Crystal, Space group, System, Method, Remark, ΔH_f [eV atom⁻¹]
FeMoB, Fmmm, -, DFT-PBE, -, -0.19
WMn3Sb4, P2/m, -, SCAN, doubtful: it includes the strain energy of another functional's geometry, 0.10
Ir3Ru7, P3m1, -, DFT-r2SCAN, doubtful: it includes the strain energy of another functional's geometry, -0.03
MnPdSi, P-62m, -, r²SCAN+rVV10, doubtful: it includes the strain energy of another functional's geometry, -0.39
Cd4Te3Se, P-43m, -, DFT-PBE, -, -0.49
Ir2Pt2GeSi3, Pm, -, LAK, doubtful: it includes the strain energy of another functional's geometry, -0.63
InHgAsS3, Cc, -, r²SCAN+rVV10, doubtful: it includes the strain energy of another functional's geometry, -0.23
Sn2LaRbS6, P4/mmm, -, DFT-PBEsol, -, -0.90
CrNbHfN3, P3m1, -, DFT-PBEsol, -, -1.23
Sn2Ge3Se5, C2/m, -, DFT-PBE, -, -0.29
Al3Sc5N8, P2/m, "Pm chemical order, 46% hetero-pairs", MACE-MPA-0 (machine-learned potential), -, -1.63
AlIn7P8, P-42m, -, DFT-PBEsol, doubtful: it includes the strain energy of another functional's geometry, -0.26
magnesium tantalate, P-421m, -, RPBE, doubtful: it includes the strain energy of another functional's geometry, -2.64
MnCoCuPb, F-43m, -, DFT-PBE, -, 0.35
AlY2Sc3N6, P3m1, -, PET-MAD-S 1.6 (machine-learned potential), -, -1.78
PtCoGeSi, Pmc21, -, LAK, doubtful: it includes the strain energy of another functional's geometry, -0.28
ZrWN2, P-3m1, -, DFT-PBEsol, -, -0.95
Mo3Ti3Si5, Cm, -, AM05, -, -0.40
WTa3Si2, C2, -, AM05, -, -0.53
NbTaP2, Pmm2, -, DFT-PBE, -, -0.99
TaLaSr2O6, P4/mmm, -, DFT-PBE, -, -2.77
Ga2Al2PAs3, Cm, -, DFT-PBEsol, -, -0.39
PdPtTe2, P-3m1, -, PET-OMat-S (machine-learned potential), -, -0.31
L12 Ru3Nb, -, -, MACE-MPA-0 (machine-learned potential), -, -0.11